Computed values

Crystal; Space group; Case; Theory; Remark; Result
Rb4Sb3Br3; Cm; on the lattice of K4Sb3Br3; DFT (PBEsol); -; "mean distance to the nearest neighbour 3.082 Å; mean distance from the Rb site to its first shell of neighbours 3.632 Å"
TaNbN2; P-6m2; under biaxial strain of -3.6% in the (0001) plane, other dimensions fixed; DFT (PBEsol); -; "mean distance to the nearest neighbour 2.169 Å; shortest distance from Ta to its first shell of neighbours 2.169 Å; longest distance from Ta to its first shell of neighbours 2.169 Å"
FeRhNi2; R-3m; -; DFT (PBEsol); doubtful; "mean distance to the nearest neighbour 2.491 Å; lattice constant c 24.62 Å; mean distance from the Rh site to its 12 nearest neighbours 2.571 Å"
cadmium chromium selenide (CdCr2Se4); Fd-3m; with the lattice vectors of CdCr2S4; DFT (PBEsol); -; "mean distance to the nearest neighbour 2.411 Å; mean distance from the Se site to its 4 nearest neighbours 2.414 Å"
SnGe2STe2; Cm; under uniaxial strain of +2% in the [010] direction, other dimensions fixed; DFT (PBE); -; "mean distance to the nearest neighbour 2.727 Å; shortest distance from Sn to its first shell of neighbours 2.777 Å; longest distance from Sn to its first shell of neighbours 3.397 Å"
antimony(III) telluride (Sb2Te3); -; sheet, -3% in-plane biaxial strain; DFT (PBE); -; "mean distance to the nearest neighbour 3.018 Å; height between the outermost atoms 7.616 Å; shortest distance from Sb to its first shell of neighbours 2.982 Å; longest distance from Sb to its first shell of neighbours 3.163 Å"
TaCrN2; P-6m2; with the lattice vectors of TaVN2; DFT (PBEsol); -; "mean distance to the nearest neighbour 2.112 Å; mean distance from the Cr site to its 6 nearest neighbours 2.086 Å"
Pd2Pt2SeSTe2; P3m1; on the lattice of Pd2Ni2SeSTe2; DFT (PBE); -; "mean distance to the nearest neighbour 2.622 Å; mean distance from the Pt site to its 8 nearest neighbours 2.656 Å"
PdPtSbBi; P3m1; sheared by +5.4% between the [11-20] and [0001] axes; DFT (PBE); -; "mean distance to the nearest neighbour 2.765 Å; shortest distance from Bi to its first shell of neighbours 2.827 Å; longest distance from Bi to its first shell of neighbours 2.894 Å"
Nb7MoN8; Pmm2; under biaxial strain of +1.6% in the (010) plane, other dimensions fixed; DFT (PBE); -; "mean distance to the nearest neighbour 2.222 Å; shortest distance from N to its first shell of neighbours 2.205 Å; longest distance from N to its first shell of neighbours 2.252 Å"
Ba2TiSnO6; P4/mmm; under biaxial strain of +2.4% in the (001) plane, other dimensions fixed; r2SCAN meta-GGA; -; "mean distance to the nearest neighbour 2.208 Å; shortest distance from Ba to its first shell of neighbours 2.913 Å; longest distance from Ba to its first shell of neighbours 2.941 Å"
Y2CuS4; I4/mmm; with the lattice vectors of La2CuS4; DFT (PBEsol); -; "mean distance to the nearest neighbour 2.498 Å; mean distance from the Y site to its 9 nearest neighbours 3.062 Å"
Pb2HfZrO6; P4/mmm; on the lattice of Pb2HfTiO6; DFT (PBEsol); -; "mean distance to the nearest neighbour 2.168 Å; mean distance from the Zr site to its 6 nearest neighbours 2.014 Å"
LaHo3N4; Pm-3m; with the lattice vectors of YHo3N4; DFT (PBEsol); -; "mean distance to the nearest neighbour 2.409 Å; mean distance from the La site to its 6 nearest neighbours 2.409 Å"
Cu2ZnSnSSe3; Cm; +3% biaxial strain in the (001) plane, other dimensions held; DFT (PBEsol); -; "mean distance to the nearest neighbour 2.393 Å; shortest distance from Sn to its first shell of neighbours 2.520 Å; longest distance from Sn to its first shell of neighbours 2.624 Å"
Au4N3H3; C2; with the lattice vectors of Au4N3F3; DFT (PBE); -; "mean distance to the nearest neighbour 1.836 Å; mean distance from the H site to its first shell of neighbours 1.970 Å"
WMoO6; Pmm2; sheared by +3.38% between the [010] and [100] axes; DFT (PBEsol); -; "mean distance to the nearest neighbour 1.820 Å; shortest distance from O to its first shell of neighbours 1.721 Å; longest distance from O to its first shell of neighbours 1.900 Å"
Sr2HfPbO6; I4/m; with the lattice vectors of Sr2HfRuO6; DFT (PBEsol); -; "mean distance to the nearest neighbour 2.098 Å; mean distance from the Pb site to its 6 nearest neighbours 2.082 Å"
PbSSe4; Pmn21; with the lattice vectors of CdSSe4; rev-vdW-DF2; -; "mean distance to the nearest neighbour 2.431 Å; mean distance from the Pb site to its 5 nearest neighbours 3.048 Å"
ScOs2; P63/mmc; under uniaxial strain of +1.5% in the [1-100] direction, other dimensions fixed; r2SCAN meta-GGA; -; "mean distance to the nearest neighbour 2.696 Å; shortest distance from Os to its first shell of neighbours 2.486 Å; longest distance from Os to its first shell of neighbours 3.092 Å"
Fe2PtPdNi8; Pm; under uniaxial strain of -4.5% in the [001] direction, other dimensions fixed; DFT (PBE); -; "mean distance to the nearest neighbour 2.395 Å; shortest distance from Pt to its first shell of neighbours 2.486 Å; longest distance from Pt to its first shell of neighbours 2.657 Å"
Ga4GeS8; C2/m; with the lattice vectors of Ga4GeSe8; PBE+D3(BJ); -; "mean distance to the nearest neighbour 2.337 Å; mean distance from the S site to its first shell of neighbours 2.452 Å"
Cu3Al; Pmmn; +1% biaxial strain in the (010) plane, other dimensions held; DFT (PBE); -; "mean distance to the nearest neighbour 2.598 Å; shortest distance from Al to its first shell of neighbours 2.602 Å; longest distance from Al to its first shell of neighbours 2.643 Å"
Sn2SSe; R-3m; with the lattice vectors of Ge2SSe; r2SCAN meta-GGA; -; "mean distance to the nearest neighbour 2.730 Å; mean distance from the Sn site to its 6 nearest neighbours 2.752 Å"